DFT results

Formula	Space group	System	Method	Remark	Result
amorphous InGaZnO4 of low density (5.24 g/cm³)	-	Ga atom (with a share of the trapped electrons; neighbours O at 1.86, 1.89 and 1.95 Å; nearest metal Ga at 2.58 Å; 1.44 Å from the defect) at an O vacancy with one H 2.1 Å away (charge -1; as H on metal; the missing O was bonded to 2 Ga and 1 Zn; the metals nearest to the vacant site are Ga at 1.4 Å, Ga at 1.4 Å, Zn at 1.9 Å, Ga at 3.8 Å and In at 3.8 Å)	r2SCAN ΔSCF	not checked against measurements; a learned potential made the glass; metals trap two of the electrons, and in HSE06 such forms are almost never as stable as charge +1; without the cell's charged background, about 0.2 eV higher per unit of positive charge	ΔBE(Ga 2p) relative to the Ga mean in the defect-free film -0.41 eV
vanadium on W's site in free-standing monolayer WSi2N4	-	-	r2SCAN+rVV10	not checked against measurements	formation energy for q = 0, chemical potentials from bcc V and bcc W -0.19 eV
the aqueous conversion of [Bi(C2H7O7P2)(H2O)7]²⁺ (dodecahedral, singlet, ligand bound by 1 phosphoryl O, protonated at alcohol O and phosphoryl O ×3) to [Bi(C2H7O7P2)(H2O)5]²⁺ (capped trigonal prismatic, singlet, ligand bound by 2 phosphoryl O, protonated at alcohol O and phosphoryl O ×3)	-	balanced by liquid water; ligand, in any protonation state: 1-hydroxyethane-1,1-diphosphonate	ωB97M-V/SMD//B3LYP-D4 with no outer waters	not checked against measurements	standard ΔG at 25 °C -5.9 kJ mol⁻¹
MgAl<sub>2</sub>O<sub>4</sub> spinel	-	O-site S, under the most favourable growth conditions for the dopant, Δμ_S = 0 eV and Δμ_O = -2.89 eV relative to the elemental phases	r2SCAN with HSE06 band edges	an unsure finite-size correction; not checked against measurements	formation energy at the VBM for charge state +4 -2.99 eV; formation energy at the VBM for charge state +3 -1.69 eV
SiHMe3 adsorbed on bare wurtzite ZnO(10-10)	-	molecularly adsorbed at 0.75 per nm²	RPBE-D3//r2SCAN+rVV10	not checked against measurements; at best metastable, as a reacted form is lower in r2SCAN+rVV10	binding energy to the surface (negative if bound) -0.91 eV
wurtzite AlN	P63mc	C on N's site next to a vacancy of Al, net spin 0 μB at charge +2 and 1 μB at charge +1	r2SCAN + one-dimensional multiphonon theory with HSE06 coupling	it has rearranged away from the named sites; the same atoms are lower as another defect; one charge is never the lowest (negative U); an unsure charge correction; other routes probably dominate; such values missed their lab check badly, and real capture can be far faster	direct multiphonon-emission cross section for conduction-band electron capture at 300 K, q = +2 2.3e-20 cm²
EtSH adsorbed on α-cristobalite SiO2(101) with 4.9 Cl per nm²	-	coverage 0.61 per nm², intact	HSE06-D3//r2SCAN+rVV10	not checked against measurements	binding energy to the surface (negative if bound) -0.34 eV
amorphous gallium-zinc oxide (1:1 Ga:Zn)	-	O atom (bonded to 1 Ga and 3 Zn; 3.27 Å from the defect) at an O vacancy (charge 0; the missing O was bonded to 2 Ga and 1 Zn; nearest metals Ga at 1.4 Å, Zn at 1.8 Å, Ga at 2.0 Å, Zn at 3.1 Å and Zn at 3.2 Å)	LAK on r2SCAN geometries	such values missed their lab check; a learned potential made the glass	NQCC C_Q for ¹⁷O -3.52 MHz
Ga on Hf's site near the interface of amorphous HfO2 on amorphous InGa3Zn2O8	-	5.8 Å into the amorphous HfO2 from interface 2, at a site bonded to 7 O	TASK	one site in one model; one charge is only metastable; the glass itself may hold the carrier; includes a wider rearrangement of the stack; the same calculation in HSE06 missed its lab check	E<sub>t</sub> − E<sub>v</sub> (0/-1), a-InGa<sub>3</sub>Zn<sub>2</sub>O<sub>8</sub> -0.66 eV
substitutional Sn on an Ga site with added H near the amorphous HfO<sub>2</sub>/amorphous InGaZnO<sub>4</sub> interface	-	1.2 Å deep in a-InGaZnO<sub>4</sub>, measured from interface 1	HISS	one site in one model; one charge is only metastable; includes a wider rearrangement of the stack; an unsure charge correction; the same calculation in HSE06 missed its lab check	E<sub>t</sub> − E<sub>v</sub> (+2/+1), a-InGaZnO<sub>4</sub> 5.20 eV
wurtzite AlN with Li on 8.33% of the cation sites and Ti on 16.7% of the cation sites	-	stress-free, one quasi-random Al36Ti8Li4N48 cell, uniform polarization reversal through the layered hexagonal structure	r2SCAN+rVV10	-	mean distance moved by the anions relative to the cations 1.133 Å; mean effective charge of an anion over its switching displacement -3.03 e
reaction Al(CH<sub>3</sub>)<sub>2</sub>F* → Al(CH<sub>3</sub>)F* + CH<sub>3</sub>* on Al-terminated D0₂₃-ZrAl<sub>3</sub>(110)	-	-	rev-vdW-DF2	-	length of the breaking Al-C bond in the transition state 2.53 Å; magnitude of the TS imaginary frequency with the slab atoms held fixed 64 cm^-1; net atomic Bader charges summed over the adsorbate in the transition state -1.20 e; ZPE difference between transition state and initial state -0.01 eV